DFT results

Compound	Symmetry	System	Theory	Lowest ω_opt(Γ) (< 0 if imaginary) [cm^-1]
L21 GaIr2Mn	-	-	rev-vdW-DF2	140.9
CuRh5	#123	at 4 GPa	GGA-PBEsol	97.25